At the N12 level, Hf$_5$ZrO$_6$ (space group P$\bar{6}$, hexagonal) (under +1.5% shear between [1$\bar{1}$00] and [0001]) shows an electronic DOS in a window of about ±0.4 eV centered on the Fermi energy of 0.056 states/eV per atom, a strain energy per atom of 1.272 meV/atom and a shearing stress (τ) of 2.241 GPa.
At the MS0 level, alpha-Sn (space group Fd-3m) shows an electronic DOS in a window of about ±0.4 eV centered on the Fermi energy of 0.083 states/eV per atom.
According to LDA (VWN), NiPtPd$_8$Bi$_2$ (space group C2/m, monoclinic) has an electronic DOS in a window of about ±0.4 eV centered on the Fermi energy of 0.911 states/eV per atom.
At the optB88-vdW level, Ta$_2$TiRh$_9$ (space group P$\bar{3}$m1, trigonal) shows an electronic DOS in a window of about ±0.4 eV centered on the Fermi energy of 0.687 states/eV per atom.
According to PBEsol, Fe$_3$Pt$_2$Pd (space group P4/mmm, tetragonal) has an electronic DOS in a window of about ±0.4 eV centered on the Fermi energy of 0.751 states/eV per atom, a DOS spin polarization near E$_F$ of -38.84 % and a largest local spin magnetic moment μ$_{spin}$ of 2.934 Bohr magnetons.
At the revTPSS level, Nb$_5$W (space group Cmmm, orthorhombic) shows an electronic DOS in a window of about ±0.4 eV centered on the Fermi energy of 1.221 states/eV per atom.
At the SOGGA level, TaNi$_2$ (space group Cmcm, orthorhombic) (cell parameters taken from TaPt$_2$) shows an electronic DOS in a window of about ±0.4 eV centered on the Fermi energy of 0.548 states/eV per atom.
At the SG4 level, Sc$_3$Ir$_2$Tl (space group P4/mmm, tetragonal) shows an electronic DOS in a window of about ±0.4 eV centered on the Fermi energy of 0.486 states/eV per atom.
According to LDA, NbWMoS6 (space group Cm) has an electronic DOS in a window of about ±0.4 eV centered on the Fermi energy of 0.330 states/eV per atom.
According to rVV10, La$_2$PtGe$_3$ (space group Pmm2, orthorhombic) has an electronic DOS in a window of about ±0.4 eV centered on the Fermi energy of 0.494 states/eV per atom.
At the PBEsol level, BaHfRhP$_2$ (space group F222, orthorhombic) shows an electronic DOS in a window of about ±0.4 eV centered on the Fermi energy of 0.410 states/eV per atom and a maximum zone-centre phonon frequency ω$_{max}$ of the modelled cell of 350.4 1/cm.
At the WC level, IrPt5 (space group P4/mmm) shows an electronic DOS in a window of about ±0.4 eV centered on the Fermi energy of 1.438 states/eV per atom.
At the r2SCAN level, Sc$_3$Hf$_2$AlRh$_6$ (space group Immm, orthorhombic) (-2.4% isotropic strain within the (010) plane) shows an electronic DOS in a window of about ±0.4 eV centered on the Fermi energy of 0.513 states/eV per atom, a strain energy per atom of 1.638 meV/atom and a mean in-plane normal stress in the tension-positive convention of -0.352 GPa.
According to vdW-DF3-opt2, Sc$_2$RuIr (space group Cmmm, orthorhombic) has an electronic DOS in a window of about ±0.4 eV centered on the Fermi energy of 0.516 states/eV per atom.
According to HSE03, Zr$_2$Sb (space group I4/mmm, tetragonal) has an electronic DOS in a window of about ±0.4 eV centered on the Fermi energy of 0.578 states/eV per atom.
At the PBEsol level, Sr2Zn2In2CdGa3 (space group C2) shows an electronic DOS in a window of about ±0.4 eV centered on the Fermi energy of 0.339 states/eV per atom, a maximum zone-centre phonon frequency ω$_{max}$ of the modelled cell of 224.9 1/cm and a mixing energy relative to SrZnInGa$_2$ and SrZnInCd$_2$ in the Imm2 structure of 11.61 meV/atom.
At the r2SCAN level, Sr$_2$Ir$_2$InSi (space group P4mm, tetragonal) shows an electronic DOS in a window of about ±0.4 eV centered on the Fermi energy of 0.433 states/eV per atom.
According to HSE06, MnPb$_2$ (space group I4/mcm, tetragonal) (remark: not the ground state) has an electronic DOS in a window of about ±0.4 eV centered on the Fermi energy of 0.464 states/eV per atom, a DOS spin polarization near E$_F$ of -21.11 %, a maximum zone-centre phonon frequency ω$_{max}$ of the modelled cell of 181.9 1/cm and a largest local spin magnetic moment μ$_{spin}$ of 4.518 Bohr magnetons.
At the vdW-DF3-opt2 level, Sc3GaSi2 (space group Immm) shows an electronic DOS in a window of about ±0.4 eV centered on the Fermi energy of 0.548 states/eV per atom.
At the HISS level, TaNb$_2$Hg$_6$In$_3$ (space group Cmmm, orthorhombic) shows an electronic DOS in a window of about ±0.4 eV centered on the Fermi energy of 0.446 states/eV per atom.
At the r2SCAN level, La2LuZr3Ga4 (space group C222) shows an electronic DOS in a window of about ±0.4 eV centered on the Fermi energy of 0.996 states/eV per atom, an isotropic shear modulus μ (Hill approximation) of 36.71 GPa, a Young's modulus (Voigt–Reuss–Hill average) of 94.59 GPa, a maximum zone-centre phonon frequency ω$_{max}$ of the modelled cell of 217.9 1/cm, a mixing energy relative to LaLu$_2$Ga$_2$ and LaZr$_2$Ga$_2$ in the I4/mmm structure of 17.02 meV/atom and a Voigt-Reuss-Hill Poisson ratio ν$_{VRH}$ of 0.288.
According to PBEsol, La3Fe6SiGe2 (space group C2/m) (remark: doubtful: it relaxed to a cell whose proportions differ from the given one's by over 8%) has an electronic DOS in a window of about ±0.4 eV centered on the Fermi energy of 0.832 states/eV per atom, a DOS spin polarization near E$_F$ of -6.95 %, an isotropic shear modulus μ (Hill approximation) of 44.50 GPa, a Young's modulus (Voigt–Reuss–Hill average) of 117.3 GPa, a maximum zone-centre phonon frequency ω$_{max}$ of the modelled cell of 413.6 1/cm and a largest local spin magnetic moment μ$_{spin}$ of 1.391 Bohr magnetons.
According to OFR2, W$_4$SiC$_3$ (space group Fmm2, orthorhombic) has an electronic DOS in a window of about ±0.4 eV centered on the Fermi energy of 0.252 states/eV per atom and a mixing energy relative to WC and WSi in the P$\bar{6}$m2 structure of 318.6 meV/atom.
At the r2SCAN level, InGa$_2$N$_2$As (space group Cm, monoclinic) shows an electronic DOS in a window of about ±0.4 eV centered on the Fermi energy of 0.036 states/eV per atom, a maximum zone-centre phonon frequency ω$_{max}$ of the modelled cell of 603.1 1/cm and a mixing energy relative to In$_3$N$_2$As and Ga$_3$N$_2$As in the Imm2 structure of -1.582 meV/atom.